Computed values

| compound | case | theory | remark | s-electron gain inside the atomic sphere vs. the same atom with no defect |
|---|---|---|---|---|
| amorphous phase of In-Ga-Zn-O with 5:1:3 cation stoichiometry | In atom (with a share of the trapped electrons; neighbours O at 2.10, 2.17, 2.21 and 2.33 Å; nearest metal In at 2.90 Å; 1.83 Å from the defect) at an O vacancy with one H 2.5 Å away (charge -1; as H on metal; the missing O was bonded to 3 In and 1 Zn; the metals nearest to the vacant site are In at 1.6 Å, In at 1.8 Å, Zn at 2.7 Å, In at 2.7 Å and In at 3.3 Å) | DFT-r2SCAN | a learned potential made the glass; metals trap two of the electrons, and in HSE06 such forms are almost never as stable as charge +1 | 0.08 |
| amorphous In-Zn-O with In:Zn = 1:5 | In atom (with a share of the trapped electrons; neighbours O at 2.14, 2.17, 2.22 and 2.37 Å; nearest metal Zn at 2.55 Å; 3.0 Å from the defect) at an O vacancy holding one H (charge -1; as H on metal; the missing O was bonded to 4 Zn; nearest metals Zn at 1.9 Å, Zn at 1.9 Å, Zn at 2.0 Å, Zn at 2.5 Å and In at 3.0 Å) | DFT-r2SCAN | a learned potential made the glass; it may ionize in a larger cell; metals trap two of the electrons, and in HSE06 such forms are almost never as stable as charge +1 | 0.15 |
| amorphous In-Ga-O with In:Ga = 2:1 | Ga atom (with a share of the trapped electrons; neighbours O at 1.90, 1.90 and 1.91 Å; nearest metal In at 2.76 Å; 1.7 Å from the defect) at an O vacancy holding one H (charge -1; as H on metal; the missing O was bonded to 1 In and 2 Ga; nearest metals Ga at 1.7 Å, Ga at 1.9 Å, In at 1.9 Å, In at 3.2 Å and In at 3.3 Å) | DFT-r2SCAN | a learned potential made the glass; it may ionize in a larger cell; metals trap two of the electrons, and in HSE06 such forms are almost never as stable as charge +1 | 0.10 |
| amorphous In-Zn-O with In:Zn = 1:3 | Zn atom (with a share of the trapped electrons; neighbours O at 1.98, 2.06 and 2.15 Å; nearest metal Zn at 2.44 Å; 1.75 Å from the defect) at an O vacancy with one H 3.7 Å away (charge -1; as H on metal; the missing O was bonded to 4 Zn; the metals nearest to the vacant site are Zn at 1.3 Å, Zn at 1.7 Å, Zn at 1.7 Å, Zn at 2.8 Å and In at 3.3 Å) | DFT-r2SCAN | a learned potential made the glass; it may ionize in a larger cell; metals trap two of the electrons, and in HSE06 such forms are almost never as stable as charge +1; includes a lasting rearrangement of the glass | 0.09 |
| amorphous In-Ga-O with In:Ga = 1:2 | In atom (with a share of the trapped electrons; neighbours O at 2.08, 2.30, 2.33, 2.39 and 2.41 Å; nearest metal In at 2.92 Å; 2.48 Å from the defect) at interstitial H (charge -1; as a hydroxyl; nearest metals In at 2.5 Å, In at 2.5 Å, In at 2.5 Å, Ga at 2.9 Å and Ga at 3.1 Å) | DFT-r2SCAN | a learned potential made the glass; metals trap two of the electrons, and in HSE06 such forms are almost never as stable as charge +1; includes a lasting rearrangement of the glass | 0.20 |
| amorphous phase of In-Ga-Zn-O with 10:1:1 cation stoichiometry | In atom (with a share of the trapped electrons; neighbours O at 2.13, 2.14, 2.15 and 2.33 Å; nearest metal In at 2.74 Å; 4.39 Å from the defect) at interstitial H (charge -1; as a hydroxyl; nearest metals Ga at 2.4 Å, In at 2.6 Å, In at 2.7 Å, In at 2.7 Å and In at 3.2 Å) | DFT-r2SCAN | a learned potential made the glass; metals trap two of the electrons, and in HSE06 such forms are almost never as stable as charge +1; includes a lasting rearrangement of the glass | 0.11 |
| amorphous In-Ga-O with In:Ga = 3:1 | In atom (with a share of the trapped electrons; neighbours O at 2.11, 2.21, 2.23 and 2.24 Å; nearest metal In at 2.81 Å; 2.28 Å from the defect) at an O vacancy holding one H (charge -1; as H on metal; the missing O was bonded to 4 In; nearest metals In at 2.0 Å, In at 2.3 Å, In at 2.3 Å, In at 2.3 Å and In at 3.6 Å) | DFT-r2SCAN | a learned potential made the glass; it may ionize in a larger cell; metals trap two of the electrons, and in HSE06 such forms are almost never as stable as charge +1 | 0.14 |
| amorphous Ga-Zn-O with Ga:Zn = 1:1 | Zn atom (with a share of the trapped electrons; neighbours O at 1.85 and 2.33 Å; nearest metal Ga at 2.40 Å; 2.17 Å from the defect) at an O vacancy holding one H (charge -1; as H on metal; the missing O was bonded to 2 Ga and 1 Zn; nearest metals Ga at 1.7 Å, Ga at 2.0 Å, Zn at 2.2 Å, Ga at 3.6 Å and Ga at 3.6 Å) | DFT-r2SCAN | a learned potential made the glass; metals trap two of the electrons | 0.20 |
| amorphous In-Ga-Zn oxide (In:Ga:Zn = 2:1:2) | In atom (with a share of the trapped electrons; neighbours O at 2.08, 2.10 and 2.12 Å; nearest metal Zn at 2.56 Å; 5.11 Å from the defect) at interstitial H (charge -1; as a hydroxyl; nearest metals Zn at 2.6 Å, Zn at 2.7 Å, In at 2.7 Å, Ga at 3.0 Å and Zn at 3.2 Å) | DFT-r2SCAN | a learned potential made the glass; it may ionize in a larger cell; metals trap two of the electrons, and in HSE06 such forms are almost never as stable as charge +1; includes a lasting rearrangement of the glass | 0.15 |
| amorphous Ga-Zn oxide (Ga:Zn = 1:5) | Zn atom (with a share of the trapped electrons; neighbours O at 1.96, 1.99 and 2.08 Å; nearest metal Zn at 2.48 Å; 1.87 Å from the defect) at an O vacancy (charge 0; the missing O was bonded to 4 Zn; nearest metals Zn at 1.5 Å, Zn at 1.5 Å, Zn at 1.9 Å, Zn at 2.4 Å and Zn at 3.4 Å) | DFT-r2SCAN | a learned potential made the glass | 0.05 |
| amorphous In-Zn-O with In:Zn = 1:1 | In atom (with a share of the trapped electrons; neighbours O at 2.14, 2.15 and 2.20 Å; nearest metal Zn at 2.71 Å; 1.45 Å from the defect) at an O vacancy (charge 0; the missing O was bonded to 1 In and 3 Zn; nearest metals In at 1.5 Å, Zn at 1.9 Å, Zn at 2.2 Å, Zn at 2.9 Å and Zn at 3.3 Å) | DFT-r2SCAN | a learned potential made the glass | 0.17 |
| Ga$_2$O$_3$ in the amorphous phase | Ga atom (with a share of the trapped electrons; neighbours O at 1.89, 1.96, 1.97 and 2.17 Å; nearest metal Ga at 2.78 Å; 1.66 Å from the defect) at an O vacancy (charge 0; the missing O was bonded to 3 Ga; nearest metals Ga at 1.4 Å, Ga at 1.7 Å, Ga at 2.5 Å, Ga at 3.3 Å and Ga at 3.4 Å) | DFT-r2SCAN | a learned potential made the glass | 0.05 |